At the HSE06 level, a Co_P center in chalcopyrite-type CuPN2 (1 out of 8) shows a calculated maximum bandgap in the neighbourhood of the Fermi energy of 2.170 eV and a calculated E_gap (HOMO-LUMO) of 0.956 eV.
According to SevenNet-0 (machine-learned potential), Zr3SiO [Cmcm] has a bulk modulus B0 of 179 GPa.
At the HSE06 level, a tetragonal BaIr4In6(001) slab [I-42m, #121] (d_slab = 9.9 Å) shows a near-Fermi-level density of states (DOS, window half-width ≈ 0.2 eV) of 0.517 states/eV per atom.
According to PBEsol, LaZnNiGe2 [I-4m2] (remark: without LO-TO splitting) has a highest Γ-point phonon frequency of 242 cm⁻¹.
At the PBEsol level, a tetragonal SrPdCuGe2(100) slab [I-4m2, #119] (d_slab = 6.5 Å) shows a surface formation energy of 1.10 J m-2.
According to HSE06, the (11-20) surface of BaTiF6 [R-3m] (14.8 Å film) has a calculated direct band gap of 6.816 eV.
According to HSE06, a neutral Ti_Mo center in rhombohedral Ti3MoC4 [R-3m, #166] (32-atom supercell, referenced to the pure elements) (remark: doubtful: it includes the strain energy of another functional's geometry) has an E_f of -2.21 eV.
According to HSE06, a cubic Nb2VW(110) slab [Fm-3m, #225] (d_slab = 4.5 Å) has a near-Fermi-level density of states (DOS, window half-width ≈ 0.2 eV) of 1.265 states/eV per atom.
According to r²SCAN+D3(BJ), a neutral v_Se center (site 2 of 7) in trigonal HfSn3SSe7 [P3m1, #156] (supercell size: 36 atoms) has an average outward displacement of the defect's nearest neighbors of 0.355 Å and a displacement d_max of the most displaced host atom of 0.378 Å.
At the DD-RSH-CAM level, chalcopyrite AgAlTe2 shows a calculated maximum bandgap in the neighbourhood of the Fermi energy of 2.340 eV and a calculated E_gap (HOMO-LUMO) of 2.340 eV. When it is measured, the band gap is 2.27 eV (chalcopyrite, direct).
At the AM05 level, the (11-20) surface of CoPt2Cu [R3m] (8.0 Å film) (remark: doubtful) shows a spin polarization P close to the Fermi level of -42.37 %.
According to optPBE-vdW, an orthorhombic BaYb2NiO5(100) slab [Immm, #71] (d_slab = 7.4 Å) (remark: doubtful: the cells may be in different spin or electronic states, so their differences needn't come from the stated change; 4f levels left out) has an E_vac − E_CBM of 2.68 eV.
According to PBEsol, tetragonal MoNi2Zn [P4/mmm, #123] has an elastic constant C13 of 169.0 GPa, an elastic constant C33 of 270.2 GPa, an elastic constant C44 of 142.6 GPa, a Poisson's ratio (Voigt–Reuss–Hill average) of 0.298, a longitudinal sound speed in the polycrystalline material of 5.975 km s⁻¹ and a S-wave velocity of the polycrystalline material of 3.205 km s⁻¹.
According to LDA, the (100) surface of Zr2Si [I4/mmm] (5.8 Å film) has a near-Fermi-level density of states (DOS, window half-width ≈ 0.2 eV) of 1.137 states/eV per atom.
According to r2SCAN, a Cu_Mg center in wolframite-type MgWO4 [P2/c, #13] (1 out of 4) has a unit-cell edge length a of 4.675 Å, a unit cell dimension b of 5.715 Å, a unit-cell parameter c of 4.901 Å, an average nearest-neighbor distance at the 6-coordinate dopant site of 2.084 Å and an atomic volume change ΔΩ/Ω0 of -0.183 %.
At the PBEsol level, a neutral Ca vacancy (site 2 of 2) in Ca2AgBiSe4 [P2/m] (32-atom cell) (remark: doubtful: the moment doesn't fit the electron count, so bands are partly filled on this k-mesh) shows a net spin magnetization integrated over the cell of 0.606 μ_B and a largest single-site spin moment (m_max) of 0.063 μ_B.